Computed values

At the r2SCAN+rVV10 level, the reaction Si-C + CH3OH → Si-OCH3 + H-C of one molecule with one Si-C bond in amorphous SiBCN with 8% H (modelled as Si28B24N54C8H10) (at one 1.82 Å bond picked for a low transition state, with the attacked Si bonded to 3 N and 1 C, and the leaving C to 1 B and 2 Si at angles of 106° and 133° to the bond, with the molecule beside it, before it reacts) (remark: the glass is a bond-switching model; other bonds change too) shows an interatomic distance from the attacked Si center to the leaving-group C of 1.82 Å, a distance of the molecule's oxygen atom from the attacked silicon atom of 3.66 Å, a distance between the attacking molecule's oxygen and the transferring hydrogen of 0.98 Å and a distance between the leaving C and the transferred H of 2.82 Å.